Calculated properties

| Compound | Case | Functional | Remark | log10 of an upper bound on the high-pressure-limit rate coefficient in cm³ molecule⁻¹ s⁻¹ at 100 °C | log10 of an upper bound on the high-pressure-limit rate coefficient in cm³ molecule⁻¹ s⁻¹ at 200 °C | log10 of an upper bound on the high-pressure-limit rate coefficient in cm³ molecule⁻¹ s⁻¹ at 300 °C | log10 of an upper bound on the high-pressure-limit rate coefficient in cm³ molecule⁻¹ s⁻¹ at 400 °C |
|---|---|---|---|---|---|---|---|
| the gas-phase protolysis Al(NH2)F2 + NH3 → Al(NH2)2F + HF | - | collision-limit rate theory on r2SCAN-D4//ωB97X-D3(BJ) | the same calculation in ωB97M-V missed its lab check on rates; no saddle was found, and the real rate may be far lower; the pair may be trapped as a complex | -22.6 | -19.7 | -17.8 | -16.4 |
| protolysis reaction HfF₄(g) + (CH₃)₃CNH₂(g) → Hf((CH₃)₃CNH)F₃(g) + HF(g) | - | collision-limit rate theory on PW6B95-D3(BJ)//ωB97X-D3(BJ) | the same calculation in ωB97M-V missed its lab check on rates; no saddle was found, and the real rate may be far lower | -23.3 | -20.6 | -18.8 | -17.5 |
| homogeneous gas reaction in which InF₃ and Ga(CH₃)₃ swap ligands to yield In(CH₃)F₂ and Ga(CH₃)₂F | - | collision theory for hard spheres 5 Å across | not checked against measurements; no saddle was found, and the real rate may be far lower; one step's saddle wasn't found in DFT; the pair may be trapped as a complex | -9.6 | -9.5 | -9.5 | -9.4 |
| homogeneous gas reaction in which TaH₂Cl₃ and AlH₃ swap ligands to yield TaH₃Cl₂ and AlH₂Cl | - | collision-limit rate theory on r2SCAN-D4//ωB97X-D3(BJ) | not checked against measurements; no saddle was found, and the real rate may be far lower; the pair may be trapped as a complex | -9.4 | -9.3 | -9.3 | -9.3 |
| protolytic elimination of HCl from NiHCl + H₂ to form NiH₂ in the gas phase | - | collision-limit rate theory on ωB97M-V//ωB97X-D3(BJ) | this method missed its lab check on rates; no saddle was found, and the real rate may be far lower; a ground state's spin is unsure; one step's saddle wasn't found in DFT | -27.6 | -23.6 | -21.0 | -19.2 |
| the gas-phase ligand exchange HfH2Cl2 + BH3 → HfH3Cl + BH2Cl | - | collision-limit rate theory on ωB97M-V//ωB97X-D3(BJ) | not checked against measurements; no saddle was found, and the real rate may be far lower; the pair may be trapped as a complex | -25.4 | -21.9 | -19.5 | -17.9 |
| the gas-phase protolysis Hf(NH2)3I + NH3 → Hf(NH2)4 + HI | - | collision-limit rate theory on PW6B95-D3(BJ)//ωB97X-D3(BJ) | the same calculation in ωB97M-V missed its lab check on rates; no saddle was found, and the real rate may be far lower | -23.6 | -20.4 | -18.3 | -16.9 |
| the gas-phase ligand exchange ZrH3Cl + AlH3 → ZrH4 + AlH2Cl | - | collision-limit rate theory on PBE0-D3(BJ)//ωB97X-D3(BJ) | not checked against measurements; no saddle was found, and the real rate may be far lower; the pair may be trapped as a complex | -18.2 | -16.3 | -15.1 | -14.2 |
| protolysis reaction ScBr₃(g) + (CH₃)₂NNH₂(g) → Sc(CH₃N(CH₃)NH)Br₂(g) + HBr(g) | - | collision-limit rate theory on PBE0-D3(BJ)//ωB97X-D3(BJ) | the same calculation in ωB97M-V missed its lab check on rates; no saddle was found, and the real rate may be far lower; the pair may be trapped as a complex | -12.2 | -11.9 | -11.6 | -11.4 |
| protolytic elimination of HCl from ReCl₅ + HCOOH to form Re(HCOO)Cl₄ in the gas phase | - | collision-limit rate theory on PW6B95-D3(BJ)//ωB97X-D3(BJ) | the same calculation in ωB97M-V missed its lab check on rates; no saddle was found, and the real rate may be far lower; strong spin-orbit coupling is left out | -11.4 | -11.2 | -11.1 | -11.0 |
| gas-phase insertion reaction of SiF₂ with HfI₄ giving Hf(SiF₂I)I₃ | - | collision-limit rate theory on ωB97M-V//ωB97X-D3(BJ) | this method missed its lab check on rates; no saddle was found, and the real rate may be far lower; may be far slower at low pressure; the bond is only partly broken in the product | -10.2 | -10.8 | -11.3 | -11.6 |
| the gas-phase ligand exchange Ti(CH3)F3 + Al(CH3)3 → Ti(CH3)2F2 + Al(CH3)2F | - | collision-limit rate theory on CCSD(T)//ωB97X-D3(BJ) | not checked against measurements; no saddle was found, and the real rate may be far lower | -9.5 | -9.5 | -9.4 | -9.4 |
| gas-phase abstraction reaction of Br atoms with Al(C₂H₅)₃ to give Al(CH₃CH)(C₂H₅)₂ and HBr | - | collision-limit rate theory on r2SCAN-D4//ωB97X-D3(BJ) | no saddle was found, and the real rate may be far lower; the pair may be trapped as a complex | -9.5 | -9.5 | -9.4 | -9.4 |
| gas-phase formation of Sc(SiCl₃)Br₂ and HBr from ScBr₃ and SiHCl₃ by silylation | - | collision-limit rate theory on r2SCAN-D4//ωB97X-D3(BJ) | not checked against measurements; no saddle was found, and the real rate may be far lower; an atom bridges the metal and another atom in the product | -30.8 | -26.4 | -23.5 | -21.5 |
| homogeneous gas reaction in which HfH₂Cl₂ and AlH₃ swap ligands to yield HfH₃Cl and AlH₂Cl | - | collision-limit rate theory on CCSD(T)//ωB97X-D3(BJ) | not checked against measurements; no saddle was found, and the real rate may be far lower; the pair may be trapped as a complex | -17.2 | -15.4 | -14.2 | -13.3 |
| homogeneous gas reaction in which TiHI₃ and AlH₃ swap ligands to yield TiH₂I₂ and AlH₂I | - | collision-limit rate theory on CCSD(T)//ωB97X-D3(BJ) | not checked against measurements; no saddle was found, and the real rate may be far lower; the pair may be trapped as a complex | -15.4 | -13.7 | -12.6 | -11.8 |
| homogeneous gas reaction in which HfH₂F₂ and BH₃ swap ligands to yield HfH₃F and BH₂F | - | collision-limit rate theory on r2SCAN-D4//ωB97X-D3(BJ) | not checked against measurements; no saddle was found, and the real rate may be far lower; the pair may be trapped as a complex | -22.6 | -19.7 | -17.8 | -16.4 |
| abstraction reaction OH + Ir(Me-amd)(CO)₂ → H₂O + Ir(CH₃NC(CH₃)NCH₂)(CO)₂ (gas phase) | Me-amd: N,N'-dimethylacetamidinate | collision theory for hard spheres 5 Å across | not checked against measurements; no saddle was found, and the real rate may be far lower; a second search found a slower path, over a saddle | -9.3 | -9.2 | -9.2 | -9.1 |
| protolytic elimination of HCl from SnCl₂ + H₂O₂ to form Sn(OOH)Cl in the gas phase | - | collision-limit rate theory on r2SCAN-D4//ωB97X-D3(BJ) | the same calculation in ωB97M-V missed its lab check on rates; no saddle was found, and the real rate may be far lower; a second search found a slower path, over a saddle | -16.1 | -14.8 | -13.9 | -13.3 |
| the gas-phase ligand exchange Hf(N(CH3)2)4 + Zn(C2H5)2 → Hf(N(CH3)2)3(C2H5) + Zn(N(CH3)2)(C2H5) | - | collision-limit rate theory on PBE0-D3(BJ)//ωB97X-D3(BJ) | not checked against measurements; no saddle was found, and the real rate may be far lower | -18.9 | -16.7 | -15.2 | -14.2 |
| gas-phase protolysis Co(tmeda)Cl2 + H2O2 → Co(tmeda)(OOH)Cl + HCl | tmeda: tetramethylethylenediamine | collision-limit rate theory on r2SCAN-D4//ωB97X-D3(BJ) | the same calculation in ωB97M-V missed its lab check on rates; no saddle was found, and the real rate may be far lower | -17.6 | -15.9 | -14.9 | -14.1 |
| homogeneous gas reaction in which HfHF₃ and BH₃ swap ligands to yield HfH₂F₂ and BH₂F | - | collision-limit rate theory on ωB97M-V//ωB97X-D3(BJ) | not checked against measurements; no saddle was found, and the real rate may be far lower; the pair may be trapped as a complex | -19.7 | -17.3 | -15.7 | -14.6 |
| the gas-phase protolysis ScCl3 + PH3 → Sc(PH2)Cl2 + HCl | - | collision-limit rate theory on r2SCAN-D4//ωB97X-D3(BJ) | the same calculation in ωB97M-V missed its lab check on rates; no saddle was found, and the real rate may be far lower | -30.3 | -25.6 | -22.5 | -20.3 |